First-principles data

| Crystal | Space group | Case | Method | Remark | Result |
|---|---|---|---|---|---|
| Fe2BiAsO6 | R3 | +3% biaxial strain in the (0001) plane | GGA-PBEsol | doubtful | total energy per atom referenced to zero strain 16.70 meV per atom |
| orthorhombic silicon(IV) oxide (SiO2) | Ama2 | biaxial ε∥ = +2%, (100) plane | GGA-PBEsol | - | total energy per atom referenced to zero strain 1.711 meV per atom; ⟨σ∥⟩ (tension positive) 1.240 GPa |